Within PBEsol, ZnHfF$_6$ (P$\bar{3}$1c, no. 163) is found to have a shear modulus (VRH average) of 26.68 GPa, a Young's modulus E in the Hill approximation of 58.75 GPa, a stiffness matrix element C11 of 43.02 GPa, a stiffness matrix element C12 of 2.98 GPa and a stiffness matrix element C13 of 16.08 GPa.

Within SG4, MgGeO$_3$ (Pnma, no. 62) (at the lattice parameters of MgSiO$_3$) is found to have a shear modulus (VRH average) of 157.0 GPa, a Young's modulus E in the Hill approximation of 406.6 GPa, a ν (Hill average) of 0.295, a v$_L$ (polycrystal) of 9.567 km/s and a transverse elastic wave velocity in the polycrystal of 5.157 km/s. When unstrained MgGeO3 (ilmenite structure, R-3) is measured, the longitudinal speed of sound is 7.97 km/s (polycrystal) and the transverse speed of sound is 4.21 km/s (polycrystal).

LaIrSbO$_6$ (P$\bar{3}$1c, no. 163) was studied in MACE-MPA-0 (machine-learned potential), where its shear modulus (VRH average) equals 44.17 GPa, its Young's modulus E in the Hill approximation equals 119.0 GPa, its Γ-point frequency of the computational cell's topmost phonon branch equals 625.9 cm-1, its ΔE vs. P312 order equals -4.351 meV per atom, its ν (Hill average) equals 0.347 and its v$_L$ (polycrystal) equals 5.143 km/s.

CeIrCoSi$_2$ (F222, no. 22) was studied in MACE-MPA-0 (machine-learned potential), where its shear modulus (VRH average) equals 76.83 GPa, its Young's modulus E in the Hill approximation equals 195.6 GPa, its Γ-point frequency of the computational cell's topmost phonon branch equals 383.7 cm-1, its ΔE vs. I$\bar{4}$m2 order equals -12.05 meV per atom, its ν (Hill average) equals 0.273 and its v$_L$ (polycrystal) equals 5.179 km/s.

Within PET-OMat-S (machine-learned potential), Hf$_3$AlP (Cmcm, no. 63) is found to have a shear modulus (VRH average) of 47.25 GPa, a Young's modulus E in the Hill approximation of 125.3 GPa, a ν (Hill average) of 0.326, a v$_L$ (polycrystal) of 4.291 km/s, a transverse elastic wave velocity in the polycrystal of 2.181 km/s and a Debye characteristic temperature from elastic data of 268.8 K.

Hg$_2$STe (Pmc2$_1$, no. 26) was studied in r2SCAN, where its shear modulus (VRH average) equals 12.11 GPa, its Young's modulus E in the Hill approximation equals 33.39 GPa, its ν (Hill average) equals 0.379, its v$_L$ (polycrystal) equals 2.857 km/s, its transverse elastic wave velocity in the polycrystal equals 1.262 km/s and its Debye characteristic temperature from elastic data equals 135.6 K.

Within PET-OMat-S (machine-learned potential), Nb4Cu3Rh (Pmmm) is found to have a shear modulus (VRH average) of 53.49 GPa, a Young's modulus E in the Hill approximation of 145.2 GPa, a ν (Hill average) of 0.357, a v$_L$ (polycrystal) of 5.180 km/s, a transverse elastic wave velocity in the polycrystal of 2.440 km/s and a Debye characteristic temperature from elastic data of 328.8 K.

Within SevenNet-l3i5 (machine-learned potential), NiMo$_5$ (Cmmm, no. 65) is found to have a shear modulus (VRH average) of 40.11 GPa, a Young's modulus E in the Hill approximation of 113.7 GPa, a ν (Hill average) of 0.417, a v$_L$ (polycrystal) of 5.369 km/s, a transverse elastic wave velocity in the polycrystal of 2.023 km/s and a Debye characteristic temperature from elastic data of 275.9 K.

Within LDA, cubic CsCdCl3 (Pm-3m) is found to have a shear modulus (VRH average) of 18.81 GPa, a Young's modulus E in the Hill approximation of 49.11 GPa, a stiffness matrix element C11 of 79.39 GPa, a stiffness matrix element C12 of 23.48 GPa, a stiffness matrix element C44 of 14.35 GPa and a ν (Hill average) of 0.306.

Within PBEsol, Rb$_2$NaNF$_6$ (Fm$\bar{3}$m, no. 225) is found to have a shear modulus (VRH average) of 29.78 GPa, a Young's modulus E in the Hill approximation of 75.20 GPa, a stiffness matrix element C44 of 28.49 GPa, a transverse elastic wave velocity in the polycrystal of 2.754 km/s and a Debye characteristic temperature from elastic data of 381.8 K.

PbZrN$_2$ (R$\bar{3}$m, no. 166) was studied in LDA, where its shear modulus (VRH average) equals 107.2 GPa, its Young's modulus E in the Hill approximation equals 266.2 GPa, its stiffness matrix element C11 equals 331.6 GPa, its stiffness matrix element C12 equals 87.74 GPa and its stiffness matrix element C13 equals 92.16 GPa.

Within PBEsol, PbBi$_2$HfO$_6$ (R3, no. 146) (remark: doubtful: the cell is unstable against strain in DFT) is found to have a shear modulus (VRH average) of 16.08 GPa, a Young's modulus E in the Hill approximation of 45.46 GPa, a stiffness matrix element C11 of 158.5 GPa, a stiffness matrix element C12 of 136.7 GPa, a stiffness matrix element C13 of 64.76 GPa and a stiffness matrix element C33 of 73.81 GPa.

W$_2$Nb$_2$C$_3$ (C2/m, no. 12) was studied in PET-MAD-S 1.6 (machine-learned potential), where its shear modulus (VRH average) equals 130.6 GPa, its Young's modulus E in the Hill approximation equals 337.5 GPa, its ν (Hill average) equals 0.292, its v$_L$ (polycrystal) equals 6.128 km/s, its transverse elastic wave velocity in the polycrystal equals 3.323 km/s and its Debye characteristic temperature from elastic data equals 484.6 K.

Within SevenNet-0 (machine-learned potential), Pt$_4$Co$_4$Al (I4/mmm, no. 139) is found to have a shear modulus (VRH average) of 52.77 GPa, a Young's modulus E in the Hill approximation of 145.7 GPa, a stiffness matrix element C11 of 286.5 GPa, a stiffness matrix element C12 of 152.5 GPa, a stiffness matrix element C13 of 166.5 GPa and a stiffness matrix element C33 of 282.6 GPa.

CsBe$_4$As$_3$ (P4/mmm, no. 123) was studied in PBEsol, where its shear modulus (VRH average) equals 36.28 GPa, its Young's modulus E in the Hill approximation equals 87.47 GPa, its stiffness matrix element C11 equals 132.9 GPa, its stiffness matrix element C12 equals 7.23 GPa and its stiffness matrix element C13 equals 24.08 GPa.

Within MACE-MPA-0 (machine-learned potential), Zr2CdN (Cmcm) is found to have a shear modulus (VRH average) of 70.10 GPa, a Young's modulus E in the Hill approximation of 176.9 GPa, a ν (Hill average) of 0.262, a v$_L$ (polycrystal) of 5.401 km/s, a transverse elastic wave velocity in the polycrystal of 3.069 km/s and a Debye characteristic temperature from elastic data of 393.3 K.